First-principles data

1. tetragonal ordered ScBiTe₀.₇₅Se₀.₂₅ [I4mm, tetragonal]: HSE12s (remark: doubtful: it includes the strain energy of another functional's geometry) E_mix (ref. ScBiTe and ScBiSe, both P4/nmm) 14.00 meV atom⁻¹